With RPBE on r2SCAN geometries, we obtain for vacancy-mediated migration of Bi in TaC in Fm3̄m (on the Ta sublattice, in a pair with one Ta vacancy) (remark: the same calculation in r2SCAN missed its lab check; a saddle isn't fully relaxed) an activation energy for diffusion with a frozen-in vacancy concentration of 4.64 eV. With transition-state theory on r2SCAN+rVV10 with PBEsol's prefactor, we obtain for an isolated Fe adatom on W(211) (remark: this method missed its lab check on barriers; the slab's magnetism may be an artefact) a jump rate per path in the next-easiest direction after the easiest at 25 °C of 1e-15 s⁻¹, a jump rate per path in the next-easiest direction after the easiest at 100 °C of 3.4e-10 s⁻¹, a jump rate per path in the next-easiest direction after the easiest at 250 °C of 0.00068 s⁻¹ and a jump rate per path in the next-easiest direction after the easiest at 400 °C of 2.1 s⁻¹. With r2SCAN ΔSCF on r2SCAN+rVV10 geometries, we obtain for a Zr atom (in C7H12NZr; bonded to H, N and 5 C, and to 2 O of the surface) of the adsorbed product of the step O-Zr(C5H5)(NMe2)2* → O-ZrH(C5H5)(NMe2)* + MeN=CH2 (earlier: ZrCp(NMe2)3 binds at O-H and loses NMe2 as HNMe2) on (1̄11)-oriented monoclinic ZrO₂ after surface hydroxylation (4.5 × 10¹⁴ OH/cm² in bridging sites) (surface coverage 0.75 nm⁻²) (remark: its lab check passed, but had no case like this; the product may have lower forms; less sure for a transition metal in a compound) a Zr 3d5/2 binding energy shift relative to the substrate peak of -0.68 eV, a ΔBE_initial(Zr 3d5/2) vs. substrate peak of -0.52 eV and a relaxation contribution to the Zr 3d5/2 chemical shift with respect to the substrate peak of -0.16 eV. Calculations on a shorted capacitor of wurtzite Al0.86B0.14N (0001) between Ta-ended TaN(111) electrodes (8 cation planes thick, ordered alloy with zigzag chains of the rarer cation, rock-salt TaN strained to fit the film, single domain) with PBEsol on r2SCAN+rVV10 geometries (remark: not checked against measurements; an interface reacted) yield an electric field across the film thickness (negative when opposing the polarisation) of 0.5 MV/cm. With r2SCAN-D4//ωB97X-D3(BJ), we obtain for the gas-phase dissociative ionization e⁻ + Mo(vtms)(CO)5 → Mo(CO)5⁺ + SiMe3(vinyl) + 2 e⁻ (vtms: vinyltrimethylsilane) (remark: not checked against measurements) a thermochemical onset at 0 K of 9.73 eV. Calculations on an N atom (bonded to 3 C, and to Cu of the surface) of intact adsorbed (3-dimethylaminopropyl)dimethylindium on clean Cu(111) (surface coverage 1.14 nm⁻²) with r2SCAN+rVV10 (remark: partly dissociated, with a bond stretched by over 18%; at best metastable, as a reacted form is lower) yield a shortest N–C bond of 1.47 Å, a largest bond length d(N–C) of 1.49 Å, a length of the N-Cu bond to the substrate of 2.20 Å and a height h above the top non-H atom of the adsorbate-free slab of 2.4 Å. With r2SCAN-D4//ωB97X-D3(BJ), we obtain for the gas-phase dissociative ionization e⁻ + Ti(SMe)4 → Ti(SMe)3 + SMe⁺ (rearranged) + 2 e⁻ (remark: not checked against measurements) a thermochemical onset at 0 K of 11.13 eV. Calculations on MoCl5 adsorbed on hydroxylated bixbyite Y2O3(111), with 3.1 bridging OH per nm² (coverage 0.52 per nm², reacted: split into MoOCl4 (with O from the surface, on Y) and Cl (on Y), 1 Mo-Cl bond opened) with HSE06-D3//r2SCAN+rVV10 (remark: not checked against measurements; other products may be lower) yield a reactive adsorption energy from the gas (negative if exothermic) of -4.98 eV. With PBEsol ΔSCF on r2SCAN+rVV10 geometries, we obtain for a C atom (bonded to 3 H and C; one of 4 alike) of intact adsorbed Hf(NEtMe)4 on clean Al(111) (surface coverage 0.69 nm⁻²) (remark: its lab check passed, but had no case like this; the hole is probably overscreened in this small cell; a charge-transfer final state, so the main line may lie higher) a C 1s core-level binding energy relative to EF (calibrated against one experimental peak) of 285.57 eV. Calculations on the aqueous cleavage of the B-O bond of BF2-OSi(OH)3 (a cluster model of borosilicate glass) by H3PO4 with H3O⁺ (3 further explicit waters, etchant at 1 mol/L, its parts already together, associative path) with ωB97M-V/C-PCM//B3LYP-D4 (remark: this method missed its lab check) yield a ΔG(separated reactants → reactant complex) at 25 °C of 23.2 kJ mol⁻¹, a Gibbs energy of activation for TS1 measured from the separated reactants (B-O formation and H transfer, 25 °C) of 36.8 kJ mol⁻¹, a G(first intermediate, adduct) − G(separated reactants) at 25 °C of 5.1 kJ mol⁻¹, a TS2 free energy referenced to the free reactants (H-transfer step, T = 25 °C) of 27.5 kJ mol⁻¹, a ΔG(IM2) relative to isolated reactants (adduct, T = 25 °C) of 12.8 kJ mol⁻¹ and a relative Gibbs energy of TS3 (B-O scission, 25 °C, separated reactants = 0) of 47.4 kJ mol⁻¹. Calculations on the ligand redistribution NbI₅(g) + SiH₂Cl₂(g) → NbHI₄(g) + SiHCl₂I(g) with PW6B95-D3(BJ)//ωB97X-D3(BJ) (remark: not checked against measurements) yield an activation enthalpy at 298 K relative to the separated reactants on the singlet surface of 47.1 kJ mol⁻¹. With DFT-r2SCAN, we obtain for an In atom (bonded to 6 O; 3.59 Å from the defect) at interstitial H (charge -1; as a hydroxyl; nearest metals Ga at 2.5 Å, In at 2.7 Å, In at 2.8 Å, In at 3.2 Å and Ga at 3.2 Å) in amorphous indium gallium zinc oxide with an atomic ratio of In:Ga:Zn = 1:4:1 (remark: such values missed their lab check, which had only other elements; a learned potential made the glass; metals trap two of the electrons, and in HSE06 such forms are almost never as stable as charge +1) a ¹¹⁵In NMR quadrupolar coupling parameter C_Q of -181 MHz and a η (EFG) of 0.62. With ωB97M-V//ωB97X-D3(BJ), we obtain for the gas-phase dissociative ionization e⁻ + Ti(NMe2)3 → Ti(NMe2)2 + NMe2⁺ (rearranged) + 2 e⁻ (remark: not checked against measurements) a thermochemical onset at 0 K of 9.32 eV. Calculations on Ti substituting for Al at the coincidence interface of NiAl(110) with Si-terminated 3C-SiC(111) (1 solute per 1.16 nm², 10:14 surface unit cell match, twist angle 10.9°, SiC strain 1.4% and -0.6%) with DFT-PBEsol (remark: the same calculation in r2SCAN missed its lab check; an idealized interface, with no sites tried inside the SiC) yield a Rice-Wang embrittlement energy per solute atom, signed negative for embrittlers and positive for cohesion enhancers, solute ending up on the NiAl fracture surface of 0.22 eV. With optB88-vdW//rev-vdW-DF2, we obtain for the dissociation of adsorbed MoO₂I₂ into adsorbed MoOI₂ and O on Mo/Si-terminated tetragonal MoSi₂(110) (remark: this method puts whole depositions too far uphill) a reaction energy with each species adsorbed separately of -0.37 eV. With DFT-HSE06, we obtain for Pt on Ge's site in rutile GeO2 in P42/mnm (net spin 1 μB at charge +1 and 0 μB at charge 0) a donor level (+1/0) above Ev of 0.49 eV and a donor ionization energy (+1/0) of 3.29 eV.